## ferrite (Fe), (111) surface plane, 7.3-Å-thick slab
DFT-PBE results
theoretical band gap: 0.00 eV
measured: bulk Fe (Im-3m): band gap 0 eV (a metal, no gap)

## Ga3AsSb2 (010) surface (space group Imm2), 19.3-Å-thick slab
DFT (LDA) results
remark: doubtful: the gap is so narrow that the bands may be crossed or inverted
theoretical band gap: 0.06 eV

## Hf2SSeTe2 (space group Cm)
rev-vdW-DF2 results
theoretical band gap: 0.00 eV

## CoMn (110) surface (space group Pm-3m), 7.9-Å-thick slab
DFT-PBEsol results
theoretical band gap: 0.00 eV